Simulation summary

crystal; symmetry; system; method; remark; result
1T-SnSSe; -; free-standing 2D crystal, 2 layers; r2SCAN+D3(BJ); -; directionally averaged hole effective mass (harmonic mean) 0.424 mₑ
hexagonal Y3PtGa3Sn2(10-10) slab; P-62m, no. 189; 18.8 Å film; GGA-PBEsol; -; average DOS within approximately ±0.2 eV of the Fermi level 0.402 states/eV per atom
La2Au4Ga3Si; C222; Cu substituting for Au (site 1 of 3), 1 in 12; HSE06; -; average DOS within approximately ±0.4 eV of the Fermi level 0.407 states/eV per atom
CuGaSn2O6; R3; -; AM05; -; average DOS within approximately ±0.4 eV of the Fermi level 0.625 states/eV per atom
tetragonal HfTaN; P4/nmm, no. 129; substitutional niobium impurity at the tantalum site, 1 in 8; GGA-PBEsol; -; average DOS within approximately ±0.4 eV of the Fermi level 0.442 states/eV per atom
monoclinic Pd5Se4(100) slab; P2_1/c, no. 14; 12.9 Å film; vdW-DF2; -; WF 5.57 eV
orthorhombic MgRh3B; Amm2, no. 38; neutral magnesium-on-rhodium antisite (14-fold site), 30-atom cell; WC; -; average DOS within approximately ±0.4 eV of the Fermi level 0.614 states/eV per atom
hexagonal Ti5In; P-62m, no. 189; -; GGA-PBEsol; -; calculated band gap Eg 0.00 eV
tetragonal LiO2Cl; P4_2/ncm, no. 138; free-standing 2D crystal, 2 layers; MVS; -; ionization potential 5.01 eV
tetragonal FeGaAl; I4mm, no. 107; neutral missing iron atom, 27-atom cell; r²SCAN; -; "average outward breathing displacement of the defect's nearest neighbours -0.040 Å; maximum change in position of a host atom 0.104 Å"
orthorhombic Fe3C (iron carbide); Pnma, no. 62; -; r²SCAN; -; "average DOS within approximately ±0.4 eV of the Fermi level 0.575 states/eV per atom; spin polarization near EF -39.50 %; maximum local spin moment 2.308 Bohr magnetons"
tetragonal RaAgPoF(100) slab; P4/nmm, no. 129; 4.7 Å film; GGA-PBEsol; -; calculated direct band gap 0.653 eV
trigonal GaAl2PSb2; P3m1, no. 156; substitutional magnesium impurity at the aluminum site (next to 4 Sb), 1 in 18; r2SCAN+SOC; doubtful: it includes the strain energy of another functional's geometry; energy of substitution 0.46 eV
Ti4IrRh; P4/mmm; (101) surface, 11.6 Å film; LDA; -; average DOS within approximately ±0.2 eV of the Fermi level 0.831 states/eV per atom
Cd2SnS2Se; P3m1; -; HSE06; -; calculated band gap Eg 0.41 eV
W3Si5C8; Pm; Ge substituting for C (site 7 of 8), 1 in 16; r2SCAN+SOC; doubtful: it includes the strain energy of another functional's geometry; energy of substitution 1.80 eV
cubic Ti6Ir7Al16; Fm-3m, no. 225; substitutional indium impurity at the iridium site (site 2 of 2), 1 in 7; r²SCAN; -; "a 12.19 Å; mean distance between the dopant and its 8 nearest neighbours 2.763 Å; relative change in mean atomic volume 2.650 %"
rhombohedral InAlTe2(11-20) slab; R3m, no. 160; 6.1 Å film; GGA-PBEsol; -; calculated direct band gap 0.609 eV
monoclinic Ga7P6As; Cm, no. 8; substitutional sulfur impurity at the phosphorus site (site 4 of 6), 1 in 12; LDA; doubtful: it includes the strain energy of another functional's geometry; energy of substitution 0.29 eV
monoclinic Lu2Ge2O7 (lutetium pyrogermanate); C2/m, no. 12; substitutional chlorine impurity at the oxygen site (site 3 of 3), 1 in 21; r2SCAN+D3(BJ)-ATM; doubtful: it includes the strain energy of another functional's geometry; energy of substitution 3.73 eV
HfZrCSb; P63mc; neutral Hf vacancy, 32-atom cell; v2-sregTM; -; average DOS within approximately ±0.4 eV of the Fermi level 0.465 states/eV per atom
rhombohedral Ga3Al5P2As6; R3m, no. 160; neutral missing arsenic atom (site 3 of 6), 48-atom cell, from the pure elements; HSE06; doubtful: it includes the strain energy of another functional's geometry; ΔEf 3.91 eV
orthorhombic RuN2 (ruthenium dinitride); Pnnm, no. 58; substitutional gold impurity at the ruthenium site, 1 in 8; PET-OMat-S (machine-learned potential); -; energy of substitution 2.33 eV
hexagonal AgGa3Al; P6_3mc, no. 186; neutral missing gallium atom (next to 3 Ag and 9 Ga), 40-atom cell; r2SCAN+D4; -; average DOS within approximately ±0.4 eV of the Fermi level 0.326 states/eV per atom